Formula  Space group  Case  measured  Theory  Remark  E<sub>vac</sub> − E<sub>VBM</sub> [eV]
zinc-blende MgSe  F-43m  (110) surface, 16.8 Å film  -  LDA  -  6.4
wurtzite InSb(10-10) surface  -  16.2 Å thick film  InSb (F-43m): ionisation energy = 4.8 eV (photoemission threshold)  HSE06  -  4.9
SnBiSbTe<sub>4</sub>  R3m, rhombohedral  2D sheet, 2L  -  optB88-vdW  doubtful  4.8
ordered AlTe<sub>0.5</sub>Se<sub>0.5</sub>  -  2D sheet  -  PBE  doubtful  5.3
ScZnAlO<sub>4</sub>(11-20) surface  R3m, rhombohedral  6.4 Å thick film  -  r2SCAN  -  6.3
Mo<sub>2</sub>SSe<sub>2</sub>Te  P2<sub>1</sub>/m, monoclinic  2D sheet, 1 layer thick  -  PBE+D3(BJ)  doubtful  5.1
MgTe(1 1 0) surface  Fm-3m, cubic  16.7 Å thick film  -  r2SCAN  -  4.9
α-PbO  P4/nmm  sheet, 2 layers  -  PBE0@PBE  -  5.4
Pt<sub>3</sub>Se<sub>5</sub>S  -  2D sheet  -  HSE06  doubtful  6.4
Si3N4  -  (0001) film, about 7 Å thick  -  PBE+D3(BJ)  -  5.8
SnSi3  R3m  (11-20) surface, 6.1 Å film, hydrogen-capped  -  r2SCAN  -  5.0
ilmenite NaSbO<sub>3</sub>(11-20) surface  -  8.0 Å thick film  -  r2SCAN  -  7.2
wurtzite InAs(11-20) surface  P6<sub>3</sub>mc, hexagonal  12.9 Å thick film  InAs (F-43m): ionisation energy = 5.42 eV  r2SCAN  -  5.2
AlTaO4  Pbcn  (010) surface, 5.7 Å film  -  PBE0@PBE  -  9.1
WSTe  R3m, rhombohedral  2D sheet, 2L  -  SCAN  doubtful  3.2
HfSSe  P3m1, trigonal  2D sheet, 3L  -  HSE06@PBE  -  6.1
monoclinic InGaAl2P4 (indium gallium aluminum phosphide)  Cm, no. 8  (010) facet, 7.9 Å film  -  PBE  -  5.6
Hf<sub>3</sub>ZrSSe<sub>7</sub>  Cm, monoclinic  2D sheet, 1 layer thick  -  HSE06@PBE  -  6.0
ordered Sn<sub>0.5</sub>Ge<sub>0.5</sub>(0 0 1) surface  Pmma, orthorhombic  H-terminated 6.2 Å slab  -  PBEsol  -  4.9
CuPt-ordered GaAs<sub>0.5</sub>Sb<sub>0.5</sub>(11-20) surface  -  4.2 Å thick film  -  LDA  -  5.1
HfZrO4  Pc  (010) surface, 15.1 Å film  -  SCAN  -  7.4
SnO  Pbcm, orthorhombic  2D sheet, 2L  SnO (P4/nmm): ionisation energy = 4.65 eV (film, p-type, measured in air, photoelectron spectroscopy in air)  rev-vdW-DF2  -  5.2
In2AsSb  P3m1  (11-20) surface, 8.9 Å film  -  PBE+D3(BJ)  -  4.9
B<sub>4</sub>N<sub>3</sub>P  R-3m, rhombohedral  2D sheet, 3L  -  r2SCAN+D3(BJ)  doubtful  6.0
ordered Hf<sub>0.5</sub>Zr<sub>0.5</sub>S<sub>2</sub>  C2/m, monoclinic  2D sheet, 2L  -  HSE06@PBE  -  6.9
Sr3P4  Fdd2  (010) surface, 4.3 Å film  -  r2SCAN  -  3.3
CuPt-ordered Ga2PAs  R3m  (11-20) surface, 8.0 Å film  -  PBE  -  5.2
SnGeSb<sub>2</sub>Te<sub>5</sub>(0 1 0) surface  Cm, monoclinic  6.1 Å thick film  -  PBEsol  -  4.4
ZrNCl  -  Br substituting for Cl in a sheet, 1 in 8  -  PBE  doubtful  6.4
ordered Mg<sub>0.5</sub>Zn<sub>0.5</sub>O(1 0 0) surface  Pmmn, orthorhombic  6.1 Å thick film  -  revTPSS  doubtful: the cells may differ in a second way, such as a distortion that only some of them made, so their differences needn't come from the stated change  4.4
In<sub>3</sub>P<sub>2</sub>Sb(0 1 0) surface  Imm2, orthorhombic  12.9 Å thick film  -  PBEsol  -  4.6
CsI<sub>3</sub>(0 0 1) surface  Pnma, orthorhombic  5.0 Å thick film  -  PBEsol  -  6.0